Relaxed structures from a DFT study of Nb on Al's site in GaAlAs2 (P-4m2)

They can include metastable forms and reference structures, such as a clean host or a free molecule. Learned potentials proposed many of the starting structures, and made any amorphous part.

A periodic cell (Al11As24Ga12Nb, charge -2, net moment 2 μB), relaxed in DD-RSH-CAM:
48
Lattice="-4.0142 -8.0284 -5.6691 4.0142 -8.0284 5.6691 -8.0284 4.0142 5.6691" pbc="T T T"
Nb -2.175 -6.012 -2.913
Al -2.002 -9.977 -2.814
Al -6.061 -6.032 -2.845
As -2.044 -12.022 -1.478
As -6.005 -4.027 -1.454
As -6.012 -8.021 -1.418
As -1.972 -8.027 -1.386
As -1.968 -3.998 -1.393
Ga -0.033 -12.031 -0.046
Ga 0.002 -8.062 0.031
Ga -8.033 -8.012 -0.001
Ga -3.979 -8.039 0.021
Ga -7.992 -3.986 0.007
Ga -3.982 -3.987 -0.004
Ga 0.005 -3.96 0.033
As -0.217 -14.06 1.28
As -0.01 -10.082 1.443
As -8.042 -6.012 1.434
As -4.024 -6.003 1.423
As 0.008 -6.01 1.402
As -8.02 -2.013 1.448
As -4.043 -10.054 1.45
As -4.017 -1.989 1.451
As 0.014 -1.952 1.46
Al -2.012 -10.055 2.825
Al 1.988 -10.085 2.836
Al -6.046 -10.048 2.835
Al -6.022 -6.023 2.824
Al -1.994 -6.01 2.801
Al 1.991 -6.021 2.82
Al -6.038 -1.997 2.83
Al -2 -1.979 2.833
As -6.019 -12.053 4.233
As 1.982 -8.052 4.185
As -6.027 -8.031 4.223
As -1.993 -8.022 4.192
As -6.038 -4.014 4.226
As -2.009 -4.007 4.221
As -6.036 0.007 4.236
Ga -3.984 -8.073 5.661
Ga 0.002 -8.032 5.665
Ga -4.027 -4.028 5.657
Ga -0.007 -4.021 5.679
As -4.055 -6.038 7.077
As -0.061 -6.032 7.102
As -4.032 -2.011 7.082
Al -2.057 -6.021 8.493
Ga -4.036 -4.035 11.289

A periodic cell (Al11As24Ga12Nb, charge -4), relaxed in DD-RSH-CAM:
48
Lattice="-4.0142 -8.0284 -5.6691 4.0142 -8.0284 5.6691 -8.0284 4.0142 5.6691" pbc="T T T"
Nb -2.928 -6.016 -3.431
Al -2.122 -10.11 -2.774
Al -5.549 -6.036 -2.505
As -2.16 -7.927 -1.646
As -2.119 -4.115 -1.65
As -1.839 -12.052 -1.353
As -6.063 -8.106 -1.292
As -5.988 -3.939 -1.337
Ga -0.178 -7.966 -0.148
Ga -0.171 -4.07 -0.126
Ga -3.883 -12.132 0.025
Ga -3.951 -8.083 0.012
Ga -8 -3.91 0.036
Ga -3.91 -3.933 -0.014
Ga -11.281 -4.007 0.547
As -0.816 -14.045 0.765
As -0.022 -9.914 1.349
As -8.113 -5.985 1.442
As -4.011 -5.99 1.382
As -0.013 -6.025 1.383
As -0.081 -2.127 1.391
As -3.996 -10.088 1.457
As -8.308 -1.966 1.497
As -4.057 -1.964 1.477
Al -6.024 -10.046 2.835
Al -1.962 -10.035 2.844
Al -6.031 -5.97 2.771
Al -2.009 -6.015 2.824
Al -6.171 -1.981 2.757
Al 1.927 -9.968 2.881
Al 1.941 -6.041 2.944
Al -2.035 -2.011 2.878
As -5.893 -7.973 4.136
As -5.927 -12.093 4.161
As -1.887 -8.015 4.25
As -6.069 -3.978 4.21
As -6.088 -0.006 4.228
As 2.199 -8.048 4.326
As -1.98 -4.031 4.29
Ga -3.915 -8.083 5.656
Ga 0.165 -7.977 5.686
Ga -4.04 -4.027 5.676
Ga -4.099 -0.004 5.723
Ga -7.214 -8.045 6.212
As -4.056 -6.047 7.102
As -4.082 -2.023 7.14
As 0.165 -6.051 7.246
Al -1.968 -6.057 8.429

A periodic cell (Al11As24Ga12Nb, charge -3, net moment 1 μB), relaxed in DD-RSH-CAM:
48
Lattice="-4.0142 -8.0284 -5.6691 4.0142 -8.0284 5.6691 -8.0284 4.0142 5.6691" pbc="T T T"
Nb -2.811 -6.009 -3.354
Al -2.08 -10.124 -2.747
Al -6.059 -6.038 -2.682
As -2.086 -7.94 -1.613
As -2.055 -4.098 -1.613
As -5.968 -3.982 -1.382
As -1.793 -12.059 -1.312
As -6.044 -8.07 -1.332
Ga -0.123 -7.963 -0.106
Ga -0.115 -4.071 -0.089
Ga -3.89 -12.082 -0.029
Ga -3.932 -8.048 -0.002
Ga -3.901 -3.976 -0.023
Ga -7.98 -3.93 0.011
Ga -11.269 -4.007 0.596
As -0.796 -14.051 0.916
As -3.999 -10.067 1.427
As 0 -9.916 1.381
As -8.103 -5.988 1.43
As -4.006 -5.996 1.405
As 0.02 -6.02 1.417
As -0.04 -2.13 1.428
As -4.059 -1.984 1.439
As -8.265 -1.973 1.457
Al -6.018 -10.039 2.821
Al -1.969 -10.043 2.818
Al -6.039 -5.981 2.778
Al -1.991 -6.015 2.825
Al -6.157 -1.995 2.757
Al 1.939 -9.948 2.908
Al -2.034 -2.005 2.85
Al 1.976 -6.037 2.967
As -5.912 -7.986 4.145
As -5.941 -12.067 4.178
As -1.894 -8.027 4.228
As -6.054 -3.986 4.208
As -6.067 -0.014 4.223
As -1.987 -4.019 4.269
As 2.24 -8.037 4.364
Ga -3.917 -8.079 5.632
Ga 0.159 -8.011 5.64
Ga -4.034 -4.022 5.674
Ga -4.074 -0.007 5.715
Ga -7.217 -8.043 6.237
As -4.098 -6.049 7.083
As -0.033 -6.038 7.147
As -4.068 -2.023 7.135
Al -2.073 -6.038 8.468

A periodic cell (Al11As24Ga12Nb, charge -1, net moment 3 μB), relaxed in DD-RSH-CAM with forces of up to 0.10 eV/Å left:
48
Lattice="-4.0142 -8.0284 -5.6691 4.0142 -8.0284 5.6691 -8.0284 4.0142 5.6691" pbc="T T T"
Nb -2.139 -6.02 -2.938
Al -1.988 -9.986 -2.809
Al -6.062 -6.03 -2.83
As -2.035 -12.022 -1.467
As -6 -8.027 -1.41
As -1.96 -8.025 -1.378
As -6.003 -4.025 -1.437
As -1.966 -4.014 -1.383
Ga -0.034 -12.019 -0.042
Ga -8.023 -8.015 0.001
Ga -3.975 -8.039 0.015
Ga 0.015 -8.047 0.034
Ga -7.993 -3.999 0.007
Ga -3.981 -3.99 0
Ga 0.009 -3.977 0.037
As -0.207 -14.046 1.292
As 0 -10.069 1.442
As -4.03 -10.05 1.449
As -8.015 -6.015 1.437
As -4.002 -6.009 1.424
As 0.021 -6.014 1.426
As -7.964 -2.011 1.435
As 0.036 -1.958 1.447
As -3.985 -1.999 1.453
Al -6.035 -10.047 2.849
Al -2.008 -10.045 2.839
Al -6.001 -6.022 2.839
Al -1.988 -6.01 2.824
Al 2.009 -6.021 2.838
Al -6 -1.998 2.845
Al -1.975 -1.987 2.839
Al 1.992 -10.084 2.853
As -6.018 -8.032 4.242
As -1.988 -8.019 4.219
As 1.982 -8.049 4.203
As -6.019 -4.014 4.242
As -2.006 -4.004 4.236
As -6.012 -12.051 4.251
As -6.028 0.006 4.251
Ga -3.986 -8.059 5.664
Ga 0.004 -8.032 5.68
Ga -4.015 -4.03 5.671
Ga -0.003 -4.017 5.677
As -4.039 -6.043 7.093
As -0.046 -6.023 7.107
As -4.015 -2.008 7.088
Al -2.042 -6.023 8.509
Ga -4.042 -4.028 11.296
